Calculated properties

Task: estimate the PBEsol+DMFT result for MoAlOF$_{2}$ (space group P4/mmm) (on the lattice of MoInOF2).
Answer: maximum PM-phase persistent d-shell moment 1.503 Bohr magnetons, max. d-shell μ$_{inst}$ 2.043 Bohr magnetons and quasiparticle mass renormalization 3.127